(10-10)-oriented hexagonal AuCu<sub>5</sub> surface (P-62m, No. 189), thickness t = 15.6 Å
functional: hybrid DFT (HSE06)
remark: doubtful: it includes the strain energy of another functional's geometry
surface energy: 1.35 J/m²

Y2PbTe4 (P-1), neutral Te vacancy (4-fold site), 35-atom cell, from the pure elements
functional: DFT (LDA)
remark: doubtful: it includes the strain energy of another functional's geometry
defect formation energy: 3.34 eV

perovskite potassium nickel trifluoride (Pm-3m, No. 221), substitutional Sr impurity at the K site (SrK), site fraction 1/6
functional: DFT (r2SCAN)
substitution energy: -0.99 eV

SrMgAgAl2 (Imm2), (010) surface, 4.5 Å film
functional: DFT (r2SCAN)
density of states within about 0.2 eV of the Fermi level: 0.578 states/eV per atom

(110)-oriented tetragonal Zr<sub>4</sub>TiZn surface (P4/mmm, No. 123), thickness t = 4.4 Å
functional: DFT (PBEsol)
surface energy: 1.57 J/m²

(11-20)-oriented rhombohedral CaZnSbH surface (R-3m, No. 166), thickness t = 8.6 Å
functional: hybrid DFT (HSE06)
distance between the film's outermost nuclei: 7.152 Å
shortest distance between two atoms: 1.672 Å

monoclinic Hf<sub>2</sub>CoAu (P2<sub>1</sub>/m, No. 11)
functional: BEEF-vdW
density of states within about 0.4 eV of the Fermi level: 0.629 states/eV per atom

(10-11)-oriented rhombohedral Pt<sub>2</sub>PdIn<sub>4</sub> surface (R-3m, No. 166), thickness t = 10.8 Å
functional: HISS
calculated band gap: 0.00 eV

monoclinic Y<sub>2</sub>Hf<sub>2</sub>N<sub>3</sub> (C2/m, No. 12)
functional: DFT (r2SCAN)
density of states within about 0.2 eV of the Fermi level: 0.310 states/eV per atom

D019 MoIr<sub>3</sub>, substitutional In impurity at the Ir site (InIr), site fraction 1/18
functional: DFT (r2SCAN)
density of states within about 0.4 eV of the Fermi level: 0.659 states/eV per atom

CuGe2P3 (Cc), (010) surface, 17.0 Å film
functional: PBEsol+D3(BJ)
remark: doubtful
work function: 4.82 eV

SrRuPF (P4/nmm), (100) surface, 4.0 Å film
functional: r²SCAN+SOC
ionization potential: 4.00 eV

(100)-oriented monoclinic CoVO<sub>4</sub> surface (C2/m, No. 12), thickness t = 5.5 Å
functional: hybrid DFT (HSE06)
electron affinity: 5.91 eV

monoclinic GaY4AsS2 (P2/m, monoclinic), phosphorus incorporated on the sulfur sublattice (PS) (site 2 of 2), substituted fraction x = 1/8
functional: MACE-MPA-0 (machine-learned potential)
substitution energy: 0.76 eV

BiNbO4 (P-1), Sr substituting for Bi (6-fold site), 1 in 4
functional: hybrid DFT (HSE06)
lattice constant a: 5.568 Å
lattice constant b: 7.779 Å
lattice constant c: 7.757 Å
mean distance from the doped site to its 6 nearest neighbours: 2.587 Å
change in volume per atom: -0.977 %

(101)-oriented tetragonal Cr<sub>8</sub>Rh surface (I4/mmm, No. 139), thickness t = 10.8 Å
functional: HISS
calculated band gap: 0.00 eV

(100)-oriented orthorhombic InAl<sub>2</sub>N<sub>3</sub> surface (Imm2, No. 44), thickness t = 9.6 Å
functional: HISS
electron affinity: 3.21 eV

cubic TiIrCoSi (F-43m, No. 216), substitutional Mg impurity at the Ti site (MgTi), 25% Mg-doped
functional: WC
remark: not the ground state
net spin moment of the cell: 6 μB
largest spin moment on one atom: 1.209 μB

orthorhombic ordered MnAl<sub>0.5</sub>Ga<sub>2.5</sub> (C222, No. 21)
functional: DFT (PBEsol)
bulk modulus: 113 GPa

orthorhombic TaMo<sub>3</sub>W<sub>4</sub>B<sub>4</sub> (Amm2, No. 38)
functional: PET-OMat-S (machine-learned potential)
energy of formation: -0.32 eV per atom

Ta<sub>2</sub>Nb<sub>5</sub>, (0001)-oriented film, ~13 Å thick ({111} of the parent cubic lattice), outermost Ta replaced by Mo
functional: hybrid DFT (HSE06)
work function: 4.10 eV

(010)-oriented monoclinic InAuNiSn surface (C2/m, No. 12), thickness t = 10.3 Å
functional: DFT (r2SCAN)
work function: 4.56 eV

Ga2AlBN4 (P-42m), neutral N interstitial, 32-atom cell
functional: DFT (PBEsol)
calculated widest gap near the Fermi level: 0.747 eV
calculated gap between filled and empty levels: 0.747 eV

(101)-oriented tetragonal Ti<sub>5</sub>Te<sub>4</sub> surface (I4/m, No. 87), thickness t = 10.3 Å
functional: DFT (LDA)
density of states within about 0.2 eV of the Fermi level: 1.045 states/eV per atom

Lu5Ge3O (P63/mcm), neutral Ge vacancy, 36-atom cell, from the pure elements
functional: DFT (r2SCAN)
defect formation energy: 3.83 eV

monoclinic Ag<sub>2</sub>Cr<sub>2</sub>O<sub>7</sub> (silver dichromate) (C2/m, No. 12), substitutional vanadium impurity at the Cr site, site fraction 1/6
functional: DFT (r2SCAN)
largest spin moment on one atom: 0.157 μB

orthorhombic VWNb2S8 (Pmm2, orthorhombic), neutral vanadium-on-niobium antisite defect (site 2 of 2), 24-site supercell
functional: r²SCAN+D3(BJ)
mean outward shift of the defect site's first shell of neighbours: -0.055 Å
largest shift of a host atom: 0.057 Å

(001)-oriented triclinic BaSiTe<sub>3</sub> surface (P-1, No. 2), thickness t = 7.9 Å
functional: hybrid DFT (HSE06)
calculated band gap: 1.96 eV

monoclinic Au<sub>4</sub>Ag<sub>5</sub>In (C2/m, No. 12)
functional: SG4
remark: doubtful: it includes the strain energy of another functional's geometry
energy of formation: -0.08 eV per atom

monoclinic Ga<sub>5</sub>AlAs<sub>5</sub>Sb (Pm, No. 6), neutral interstitial O (O<sub>i</sub>), pure-element reservoirs, 24-atom supercell
functional: hybrid DFT (HSE06)
remark: doubtful: it includes the strain energy of another functional's geometry
defect formation energy: -1.48 eV

rhombohedral TiNb<sub>2</sub>AlC<sub>3</sub> (R3m, No. 160), substitutional vanadium impurity at the Nb site (6-fold site), site fraction 1/8
functional: DFT (PBEsol)
density of states within about 0.4 eV of the Fermi level: 0.437 states/eV per atom

trigonal Mn<sub>2</sub>Ga<sub>2</sub>Se<sub>5</sub> (P-3m1, No. 164), free-standing 2D crystal, 1L nanosheet
functional: DFT (LDA)
remark: not the ground state
work function: 4.09 eV